PBEsol on HSE06 geometries run on β-silicon nitride (P63/m, #176), Ti(Si)-H(i) complex, charge -2, spin 1/2, about Cs symmetry, nucleus: Si with 4 N at 1.67 to 1.82 Å and 1 H at 1.75 Å, 2.84 Å from the atom with the most spin, mean of 2 alike finished: Voronoi spin population of the atom = 0.006 electrons
HSE06 run on diamond cubic Si (Fd-3m), Zn on Si's site next to interstitial Cu, charge +1, spin 1, about C3v symmetry, nucleus: Si with 4 Si at 2.35 to 2.38 Å and 1 Cu at 2.55 Å, 2.35 Å from the atom with the most spin, mean of 3 alike (remark: the ground state is unsure; probably depends on the cell's size) finished: Voronoi spin population of the atom = 0.010 electrons, net s-electron spin within the atom's projector augmented-wave sphere = -0.001 electrons, p-orbital spin population in the atom's PAW sphere = 0.001 electrons, atomic d spin population ρd (PAW sphere) = 0.004 electrons
DD-PBE0 on HSE06 geometries run on m-hafnium oxide, Ru(i) center, charge +1, spin 1/2, about Ci symmetry, nucleus: Hf with 7 O at 2.03 to 2.28 Å, 3.3 Å from the atom with the most spin, mean of 2 alike finished: Voronoi spin population of the atom = 0.000 electrons
PBEsol on HSE06 geometries run on α-quartz silica, Pb(Si) center, charge +1, spin 1/2, about C1 symmetry, nucleus: Si with 4 O at 1.60 to 1.64 Å, 3.79 Å from the atom with the most spin (remark: HSE06, which gave the structure, may spread the hole too far) finished: Voronoi spin population of the atom = -0.001 electrons